First-principles data

We ran PBEsol on Sc₆Mn₃Al₂GaC₃ (C2/m) and found that its density of states within about 0.4 eV of the Fermi energy is 0.447 states/eV per atom and its ΔH_mix relative to Sc₂MnGaC (P4/mmm) and Sc₂MnAlC (P4/mmm) is -1.192 meV atom⁻¹.
We ran HSE06 on a (010)-cut slab of BaMgF₄ (approx. thickness 7 Å, Cl instead of the outermost F) and found that its ionization potential is 6.97 eV.
When LaAg₈Te₆ (R3̄) is calculated with MACE-MPA-0 (machine-learned potential), the enthalpy of formation is -0.34 eV per atom.
When Ca₈Mg₂Rh(001) surface (C2/m) (13.4 Å thin film) is calculated with LDA, the density of states within about 0.2 eV of the Fermi energy is 0.887 states/eV per atom.
When MgNiSi(100) surface (P4/nmm) (7.7 Å thin film) is calculated with LDA, the density of states within about 0.2 eV of the Fermi energy is 0.468 states/eV per atom.
When a neutral Ga interstitial in In5GaP2Sb4 (Pmm2) (24-atom cell, from the pure elements) is calculated with SevenNet-0 (machine-learned potential), the energy of formation is 1.18 eV.
We ran HSE06 on BaAsF(010) surface (C2/m) (8.9 Å thin film) and found that its ionization potential is 2.70 eV.
When arsenic incorporated on the phosphorus sublattice in a sheet of NaAlP₂Se₆ (doped with 7.14% arsenic) is calculated with HSE06, the conduction band minimum below the vacuum level is 3.79 eV.
When LaN₂(010) surface (C2/c) (8.2 Å thin film) is calculated with r2SCAN+SOC, the work function φ is 2.32 eV.
We ran SevenNet-l3i5 (machine-learned potential) on WFe₂Ni (I4̄m2) and found that its lowest q = 0 optical phonon frequency ν_opt (minus sign if imaginary) is 136.1 cm⁻¹.
When a (101)-cut slab of W₂Mo (around 12 Å thick, {310} surface in the parent cubic setting, substitutional V on the outermost W sites) is calculated with r2SCAN, the work function φ is 3.83 eV.
When titanium incorporated on the rhodium sublattice in Mg₂RhBiO₆ (R3) (on 1 of 4 sublattice sites) is calculated with PBEsol, the density of states within about 0.4 eV of the Fermi energy is 0.253 states/eV per atom.
When a neutral native selenium interstitial in Hf₃Sn₂Se₅Te₅ (P1) (30-atom simulation cell) is calculated with r2SCAN, the density of states within about 0.4 eV of the Fermi energy is 0.246 states/eV per atom.
We ran PBEsol on Co₂CuAl₂ (I4/mmm) and found that its incompressibility is 158 GPa.
When a neutral Ti vacancy (8-fold site) in Ti3Mo2Si3 (Amm2) (32-atom cell, from the pure elements) is calculated with r2SCAN+SOC (remark: doubtful: it includes the strain energy of another functional's geometry), the energy of formation is 2.54 eV.
We ran HSE12s on the (10-10) surface of HfTaN2 (P-3m1) (7.7 Å film) and found that its density of states within about 0.2 eV of the Fermi energy is 0.448 states/eV per atom.
When ScPt₄Al₃(112̄0) surface (R3̄m) (10.7 Å thin film) is calculated with r2SCAN, the surface energy is 1.58 J/m².
When zinc incorporated on the gallium sublattice (next to 2 As and 2 Bi) in Ga₄As₃Bi (C2) (on 1 of 24 sublattice sites) is calculated with LDA (remark: doubtful), the total spin magnetic moment of the cell is 0.210 Bohr magnetons and the maximum spin magnetic moment on a single atom is 0.044 Bohr magnetons.
We ran PBEsol on In₄GaAs₅ (I4̄) and found that its lowest q = 0 optical phonon frequency ν_opt (minus sign if imaginary) is 60.12 cm⁻¹.
When a neutral oxygen monovacancy (site 1 of 4) in beta-HgB₄O₇ (48-atom simulation cell) is calculated with PBEsol, the calculated largest gap near E_F is 2.058 eV and the calculated HOMO-LUMO gap is 0.000 eV.
When antimony incorporated on the tellurium sublattice (site 1 of 3) in MgCd₅Te₆ (P4̄m2) (on 1 of 12 sublattice sites) is calculated with PBEsol, the ΔE_sub is 1.55 eV.
We ran r2SCAN+D3(BJ)-ATM on arsenic incorporated on the bismuth sublattice in Y₄Sb₃Bi (Pm3̄m) (on 1 of 4 sublattice sites) and found that its ΔE_sub is -1.25 eV.
We ran HSE06 on neutral interstitial nitrogen in YSiO (R3̄m) (24 atoms per supercell, pure elements as reference) (remark: doubtful: it includes the strain energy of another functional's geometry) and found that its energy of formation is 1.12 eV.
When antimony incorporated on the sulfur sublattice in MgHgZn₂S₄ (I4̄2m) (on 1 of 16 sublattice sites) is calculated with r2SCAN+D3(BJ) (remark: doubtful), the total spin magnetic moment of the cell is 0.333 Bohr magnetons and the maximum spin magnetic moment on a single atom is 0.090 Bohr magnetons.
When the (100) surface of Ca2Al3 (Fdd2) (12.7 Å film) is calculated with LDA, the work function φ is 3.28 eV.
When nickel incorporated on the iron sublattice in FeCoAl₂ (I4₁/amd) (doped with 25% nickel) is calculated with TM, the density of states within about 0.4 eV of the Fermi energy is 0.598 states/eV per atom, the DOS spin polarization near E_F is -2.43 %, the total spin magnetic moment of the cell is 0.186 Bohr magnetons and the maximum spin magnetic moment on a single atom is 0.135 Bohr magnetons.
When Ga substituting for Al (5-fold site) in Ti2CoCu3Al2 (Pm) (1 in 8) is calculated with PBEsol, the ΔE_sub is 0.05 eV.
We ran GAM on BaPbMgF₆ (Cmcm) (remark: doubtful: it includes the strain energy of another functional's geometry) and found that its ΔH_mix relative to Ba₂MgF₆ (I4/mmm) and Pb₂MgF₆ (I4/mmm) is -16.31 meV atom⁻¹.
We ran OFR2 on Co₅Al₅Ga (Imm2) and found that its calculated bandgap is 0.00 eV.
When antimony incorporated on the tantalum sublattice in B-Ta₂O₅ (on 1 of 8 sublattice sites) is calculated with PBE0, the calculated largest gap near E_F is 5.346 eV and the calculated HOMO-LUMO gap is 5.346 eV. In the lab, undoped Ta2O5 (phase not stated) shows a band gap of 4.2 eV (300 K).
When MnRe₅Cd₂Ge₄ (Cmmm) is calculated with MACE-MPA-0 (machine-learned potential) (remark: not the ground state), the Θ_D (elastic) is 280.4 K.
When cobalt incorporated on the palladium sublattice (site 4 of 5) in ScZr₃Pd₁₂ (P4/mmm) (on 1 of 24 sublattice sites) is calculated with r2SCAN, the a is 3.983 Å, the unit-cell parameter c is 15.94 Å, the average distance from the impurity site to the 12 nearest atoms is 2.795 Å and the volume change per atom is -0.501 %.